DFT results

With LAK on r²SCAN geometries, we obtain for a Ga atom (bonded to 5 O; 3.84 Å from the defect) at an O vacancy (charge +2; the missing O was bonded to 3 In and 1 Ga; nearest metals Ga at 1.8 Å, In at 2.1 Å, In at 2.1 Å, In at 2.6 Å and Ga at 3.8 Å) in indium gallium oxide (amorphous, 2 In per 1 Ga) (remark: such values missed their lab check; a learned potential made the glass; includes a lasting rearrangement of the glass) a nuclear quadrupole coupling constant C_Q of ⁷¹Ga of 13.9 MHz.